Computed values

1. W4SSe6Te (Cm), -2.25% biaxial strain in the (100) plane, other dimensions held: GFN1-xTB (tight binding) (remark: doubtful) electron effective mass m* 0.47 m₀
2. L10 GaTi, -1.2% (001) biaxial strain: PET-MAD-S 1.6 (machine-learned potential) E_strain 2.738 meV/atom, mean in-plane stress σ_∥ (positive = tensile) -2.493 GPa
3. ClScTe, ultrathin sheet: GGA-PBEsol hole conductivity effective mass (directional harmonic mean) 1.528 m₀
4. orthorhombic Sn (Imma), -4.5% (001) biaxial strain: r²SCAN near-Fermi-level density of states (DOS, window half-width ≈ 0.2 eV) 0.400 states/eV per atom, average v_F 13.27 10⁵ m/s, mean in-plane stress σ_∥ (positive = tensile) -5.520 GPa